First-principles data

| compound | symmetry | method | ΔHf [eV/atom] |
|---|---|---|---|
| AgCuZnGeSe4 | I-4, tetragonal | r2SCAN+rVV10 | -0.38 |
| lanthanum copper zinc oxide La7Cu16ZnO32 | P1, triclinic | HSE06 | -1.53 |
| manganese titanium oxide MnTi2O4 | I41/a, tetragonal | r2SCAN+U+rVV10 | -2.86 |
| intermetallic Fe4Ni | Fmmm, orthorhombic | r2SCAN | -0.02 |
| magnesium mercury telluride MgHgTe2 | R3m, rhombohedral | r2SCAN+rVV10 | -0.58 |
| rubidium gold sulfide RbAuS3 | C2/c, monoclinic | r2SCAN | -0.55 |
| niobium carbide Nb3C2 | Fddd, orthorhombic | r2SCAN | -0.63 |
| KZnSb | P63/mmc | r2SCAN | -0.52 |
| mercury gallium sulfide HgGa2S2 | R-3m, rhombohedral | vdW-DF3-opt2 | -0.52 |
| SrPd2Al | Pnma | r2SCAN | -0.72 |
| calcium magnesium fluoride CaMgF4 | P21/c, monoclinic | r2SCAN | -4.01 |
| HfZrCN | R3m, rhombohedral | r2SCAN | -1.54 |
| Ca2InPN4 | Pmn21, orthorhombic | LDA | -1.00 |
| cadmium iodide CdI | P-3m1, trigonal | rev-vdW-DF2 | -0.39 |
| barium strontium calcium oxide BaSr23Ca8O32 | P4/mmm, tetragonal | r2SCAN0 | -2.97 |
| zirconium aluminum carbide Zr2Al3C4 | P63/mmc, hexagonal | r2SCAN | -0.61 |
| intermetallic V6RuGa | Pm-3, cubic | r2SCAN | -0.28 |
| strontium manganese chloride Sr2MnCl6 | P21/c, monoclinic | r2SCAN+U | -2.43 |
| lanthanum zirconium nitride LaZr4N5 | I4/m, tetragonal | r2SCAN | -1.74 |
| Th5Si4 | P41212 | r2SCAN | -0.67 |
| intermetallic Ir3Sn4 | Pnma, orthorhombic | PBEsol | -0.14 |
| Sm2Pt2O7 | Fd-3m | r2SCAN | -2.18 |
| intermetallic Sc2TcAg | P4/mmm, tetragonal | r2SCAN+rVV10 | -0.30 |
| indium gallium nitride InGaN2 | Pmc21, orthorhombic | r2SCAN | -0.34 |